According to DFT-r2SCAN, Ir2Al9 [P21/c] has a distance between the nearest iridium and aluminum atoms of 2.46 angstrom. At the r2SCAN+rVV10 level, Cd$_3$MgS$_4$ [P-43m] shows a distance between the nearest magnesium and sulfur atoms of 2.45 angstrom and a distance between the nearest cadmium and sulfur atoms of 2.53 angstrom. According to DFT-r2SCAN, Hf$_6$C$_5$ [C2/m] has a distance between the nearest hafnium and carbon atoms of 2.22 angstrom. At the r2SCAN+rVV10 level, CoMnTe2 [P-4m2] shows a distance between the nearest cobalt and tellurium atoms of 2.64 angstrom and a distance between the nearest manganese and tellurium atoms of 2.64 angstrom.